{"compound": "RhPdGe", "space_group": "F-43m", "method": "r2SCAN", "interband contribution to ε_2 at 0.5 eV": 13, "interband contribution to ε_2 at 0.75 eV": 14, "interband contribution to ε_2 at 1 eV": 16, "interband contribution to ε_2 at 1.25 eV": 18, "interband contribution to ε_2 at 1.5 eV": 21, "interband contribution to ε_2 at 2 eV": 18}
{"compound": "La₂Ag₂Ga", "space_group": "C2/m", "method": "r2SCAN", "interband contribution to ε_2 at 0.5 eV": 88, "interband contribution to ε_2 at 0.75 eV": 48, "interband contribution to ε_2 at 1 eV": 37, "interband contribution to ε_2 at 1.25 eV": 29, "interband contribution to ε_2 at 1.5 eV": 22, "interband contribution to ε_2 at 2 eV": 15}
{"compound": "MgRh₄Zn₂Al", "space_group": "P4/mmm", "method": "r2SCAN", "interband contribution to ε_2 at 0.5 eV": 26, "interband contribution to ε_2 at 0.75 eV": 22, "interband contribution to ε_2 at 1 eV": 18, "interband contribution to ε_2 at 1.25 eV": 12, "interband contribution to ε_2 at 1.5 eV": 11, "interband contribution to ε_2 at 2 eV": 13}
{"compound": "La₂W₂C₃", "space_group": "C2/m", "method": "r2SCAN", "interband contribution to ε_2 at 0.5 eV": 45, "interband contribution to ε_2 at 0.75 eV": 37, "interband contribution to ε_2 at 1 eV": 29, "interband contribution to ε_2 at 1.25 eV": 28, "interband contribution to ε_2 at 1.5 eV": 22, "interband contribution to ε_2 at 2 eV": 13}
{"compound": "Rh₆CuIn₅", "space_group": "Cmmm", "method": "r2SCAN", "interband contribution to ε_2 at 0.5 eV": 30, "interband contribution to ε_2 at 0.75 eV": 24, "interband contribution to ε_2 at 1 eV": 26, "interband contribution to ε_2 at 1.25 eV": 25, "interband contribution to ε_2 at 1.5 eV": 22, "interband contribution to ε_2 at 2 eV": 20}
{"compound": "BaNiIrGe₂", "space_group": "I4̄m2", "method": "r2SCAN", "interband contribution to ε_2 at 3 eV": 9.8, "interband contribution to ε_2 at 5 eV": 6.7}
{"compound": "SmNiGa₂", "space_group": "Cmmm", "method": "r2SCAN", "interband contribution to ε_2 at 0.5 eV": 36, "interband contribution to ε_2 at 0.75 eV": 30, "interband contribution to ε_2 at 1 eV": 24, "interband contribution to ε_2 at 1.25 eV": 22, "interband contribution to ε_2 at 1.5 eV": 18, "interband contribution to ε_2 at 2 eV": 12}
{"compound": "LaMg₂SnSi", "space_group": "I4mm", "method": "r2SCAN", "interband contribution to ε_2 at 3 eV": 15, "interband contribution to ε_2 at 5 eV": 8.3}
{"compound": "Zr₉Mo₄Si", "space_group": "P6₃/mmc", "method": "r2SCAN", "interband contribution to ε_2 at 0.5 eV": 85, "interband contribution to ε_2 at 0.75 eV": 60, "interband contribution to ε_2 at 1 eV": 45, "interband contribution to ε_2 at 1.25 eV": 40, "interband contribution to ε_2 at 1.5 eV": 38, "interband contribution to ε_2 at 2 eV": 29}
{"compound": "Bi₂SbTe₃", "space_group": "P3̄m1", "method": "r2SCAN+rVV10", "interband contribution to ε_2 at 0.5 eV": 22, "interband contribution to ε_2 at 0.75 eV": 25, "interband contribution to ε_2 at 1 eV": 28, "interband contribution to ε_2 at 1.25 eV": 33, "interband contribution to ε_2 at 1.5 eV": 45, "interband contribution to ε_2 at 2 eV": 60}
{"compound": "Sr2Rh2Al3", "space_group": "C2/m", "method": "r2SCAN", "interband contribution to ε_2 at 0.5 eV": 56, "interband contribution to ε_2 at 0.75 eV": 52, "interband contribution to ε_2 at 1 eV": 34, "interband contribution to ε_2 at 1.25 eV": 24, "interband contribution to ε_2 at 1.5 eV": 14, "interband contribution to ε_2 at 2 eV": 9.8}
{"compound": "PrOs₂", "space_group": "P6₃/mmc", "method": "r2SCAN", "interband contribution to ε_2 at 3 eV": 21, "interband contribution to ε_2 at 5 eV": 9.9}
{"compound": "CaLaCuSn", "space_group": "F4̄3m", "method": "r2SCAN", "interband contribution to ε_2 at 3 eV": 8.5, "interband contribution to ε_2 at 5 eV": 6.1}
{"compound": "Sr5AuZn4", "space_group": "P4/mmm", "method": "r2SCAN", "interband contribution to ε_2 at 0.5 eV": 67, "interband contribution to ε_2 at 0.75 eV": 38, "interband contribution to ε_2 at 1 eV": 17, "interband contribution to ε_2 at 1.25 eV": 11, "interband contribution to ε_2 at 1.5 eV": 7.1, "interband contribution to ε_2 at 2 eV": 9.2}
{"compound": "HfPtAl₂", "space_group": "Cmcm", "method": "r2SCAN", "interband contribution to ε_2 at 0.5 eV": 23, "interband contribution to ε_2 at 0.75 eV": 24, "interband contribution to ε_2 at 1 eV": 22, "interband contribution to ε_2 at 1.25 eV": 26, "interband contribution to ε_2 at 1.5 eV": 32, "interband contribution to ε_2 at 2 eV": 23}
{"compound": "Ni21B6Sb2", "space_group": "Fm-3m", "method": "r2SCAN", "interband contribution to ε_2 at 0.5 eV": 100, "interband contribution to ε_2 at 0.75 eV": 58, "interband contribution to ε_2 at 1 eV": 38, "interband contribution to ε_2 at 1.25 eV": 25, "interband contribution to ε_2 at 1.5 eV": 22, "interband contribution to ε_2 at 2 eV": 17}
{"compound": "Ti₃Cu₂", "space_group": "I4/mmm", "method": "r2SCAN", "interband contribution to ε_2 at 3 eV": 15, "interband contribution to ε_2 at 5 eV": 8.6}
{"compound": "LaCu₃Zn", "space_group": "I4mm", "method": "r2SCAN", "interband contribution to ε_2 at 0.5 eV": 92, "interband contribution to ε_2 at 0.75 eV": 73, "interband contribution to ε_2 at 1 eV": 46, "interband contribution to ε_2 at 1.25 eV": 32, "interband contribution to ε_2 at 1.5 eV": 24, "interband contribution to ε_2 at 2 eV": 12}
{"compound": "Ba₄Pd₃", "space_group": "R3̄m", "method": "r2SCAN", "interband contribution to ε_2 at 0.5 eV": 27, "interband contribution to ε_2 at 0.75 eV": 22, "interband contribution to ε_2 at 1 eV": 22, "interband contribution to ε_2 at 1.25 eV": 20, "interband contribution to ε_2 at 1.5 eV": 16, "interband contribution to ε_2 at 2 eV": 13}
{"compound": "Y₂RuB₆", "space_group": "Pbam", "method": "r2SCAN", "interband contribution to ε_2 at 3 eV": 16, "interband contribution to ε_2 at 5 eV": 9.2}
{"compound": "La₂Pd₂Ga₃", "space_group": "C2/m", "method": "r2SCAN", "interband contribution to ε_2 at 3 eV": 10, "interband contribution to ε_2 at 5 eV": 8.0}
{"compound": "Ho₂Mo₃Si₄", "space_group": "P2₁/c", "method": "r2SCAN", "interband contribution to ε_2 at 0.5 eV": 69, "interband contribution to ε_2 at 0.75 eV": 36, "interband contribution to ε_2 at 1 eV": 31, "interband contribution to ε_2 at 1.25 eV": 28, "interband contribution to ε_2 at 1.5 eV": 22, "interband contribution to ε_2 at 2 eV": 19}
{"compound": "Hf6BP2", "space_group": "P-62m", "method": "r2SCAN", "interband contribution to ε_2 at 0.5 eV": 38, "interband contribution to ε_2 at 0.75 eV": 30, "interband contribution to ε_2 at 1 eV": 23, "interband contribution to ε_2 at 1.25 eV": 25, "interband contribution to ε_2 at 1.5 eV": 29, "interband contribution to ε_2 at 2 eV": 31}
{"compound": "Nb2Ni3Zn", "space_group": "Fmmm", "method": "r2SCAN", "interband contribution to ε_2 at 3 eV": 20, "interband contribution to ε_2 at 5 eV": 9.2}
{"compound": "Ba₃MgIn₂", "space_group": "P4/mmm", "method": "r2SCAN", "interband contribution to ε_2 at 3 eV": 5.3, "interband contribution to ε_2 at 5 eV": 2.7}
{"compound": "MgAgAuGa", "space_group": "F4̄3m", "method": "r2SCAN", "interband contribution to ε_2 at 3 eV": 12, "interband contribution to ε_2 at 5 eV": 2.8}
{"compound": "LiZnGe", "space_group": "P6̄m2", "method": "r2SCAN", "interband contribution to ε_2 at 0.5 eV": 18, "interband contribution to ε_2 at 0.75 eV": 21, "interband contribution to ε_2 at 1 eV": 11, "interband contribution to ε_2 at 1.25 eV": 6.8, "interband contribution to ε_2 at 1.5 eV": 7.1, "interband contribution to ε_2 at 2 eV": 28}
{"compound": "Hf₂Rh₂Sn", "space_group": "P4/mbm", "method": "r2SCAN", "interband contribution to ε_2 at 0.5 eV": 51, "interband contribution to ε_2 at 0.75 eV": 51, "interband contribution to ε_2 at 1 eV": 45, "interband contribution to ε_2 at 1.25 eV": 45, "interband contribution to ε_2 at 1.5 eV": 27, "interband contribution to ε_2 at 2 eV": 16}
{"compound": "ordered Ta₇W₀.₅Mo₀.₅", "space_group": "P4/mmm", "method": "r2SCAN", "interband contribution to ε_2 at 3 eV": 17, "interband contribution to ε_2 at 5 eV": 16}
{"compound": "Ni₂PtSn₆", "space_group": "P3̄1m", "method": "r2SCAN", "interband contribution to ε_2 at 3 eV": 15, "interband contribution to ε_2 at 5 eV": 5.5}
{"compound": "Ru₂AuZn₉", "space_group": "P4/mmm", "method": "r2SCAN", "interband contribution to ε_2 at 0.5 eV": 49, "interband contribution to ε_2 at 0.75 eV": 41, "interband contribution to ε_2 at 1 eV": 32, "interband contribution to ε_2 at 1.25 eV": 38, "interband contribution to ε_2 at 1.5 eV": 32, "interband contribution to ε_2 at 2 eV": 18}
{"compound": "Zr₂TiPt", "space_group": "P4/mmm", "method": "r2SCAN", "interband contribution to ε_2 at 3 eV": 11, "interband contribution to ε_2 at 5 eV": 11}